[r²SCAN] iridium germanide IrGe (Pnma): average energy of a set of vacancies = 1.51 eV
[r²SCAN] V-Ni-Zn compound VNi₄Zn₃ (I4/mmm): average energy of a set of vacancies = 0.94 eV
[r²SCAN] cobalt gallium germanide Co₂GaGe₂ (P3̄m1): average energy of a set of vacancies = 0.64 eV
[r2SCAN+rVV10] Th-Bi compound ThBi (Fm3̄m): average energy of a set of vacancies = 1.26 eV
[r²SCAN] Sc3NiAl3Si2 (P-62m): average energy of a set of vacancies = 1.59 eV
[r²SCAN] tantalum germanide Ta₅Ge₃ (I4/mcm): average energy of a set of vacancies = 1.06 eV
[r²SCAN] Gd-Rh-Al compound GdRhAl (Pnma): average energy of a set of vacancies = 1.83 eV
[GGA-PBEsol] hafnium silicide Hf₅Si₃ (P6₃/mcm): average energy of a set of vacancies = 2.38 eV